At the LDA level, rutile TiO2 ((001) film at +2% biaxial strain, space group I-4) (remark: not checked against measurements; its symmetry isn't settled) shows a theoretical band-gap energy of 1.9 eV.